LAK predicts that La4As3 [I-43d] (relaxed using the r2SCAN functional) (remark: without dispersion, so weakly bound layers or chains may lie too far apart) has a product ρλ of resistivity and mean free path (constant mean free path) of 22.9 ×10⁻¹⁶ Ω m².